DFT results

Ge$_{3}$S$_{4}$Se$_{2}$ (C2/m); LDA (remark: doubtful: it includes the strain energy of another functional's geometry); formation energy -0.28 eV/atom
Rb$_{4}$AuI$_{3}$ (Cmmm), pressurized to 6 GPa; r2SCAN+D4; volume 36.2 Å³/atom
HgSiF$_{6}$ (R$\bar{3}$); PBE0; volume 13.5 Å³/atom
ZnTaVO$_{6}$ (P1), (001) in-plane biaxial strain of +2%; PBEsol; static dielectric constant 15.1